lead copper oxide (Pb3Cu2O4) (P42/nnm) (temperature: 300) was studied in Boltzmann equation in PET-MAD, on a structure that the potential relaxed and DFT didn't, where its coherence fraction κC/κL at 300 K (MLIP, BTE) equals 20.55 %, its 4-phonon scattering normalised by total scattering for heat-transporting modes at 300 K (phonon Boltzmann equation, MLFF) equals 6.8 %, its MFP below which phonons contribute 50% of κ_lat at 300 K (ML potential, BTE) equals 19.4 nm, its phonon thermal conductivity along a at 300 K from the BTE with MLIP force constants equals 1.25 W m⁻¹ K⁻¹, its κL along b at 300 K (BTE, MLIP) equals 1.25 W m⁻¹ K⁻¹ and its lattice thermal conductivity κL in the c direction at 300 K from the phonon BTE with a machine learning interatomic potential equals 1.24 W m⁻¹ K⁻¹.
Within PBEsol, Mo2W2TlNa2O12 (P42/nnm) is found to have an E_form of -2.01 eV per atom.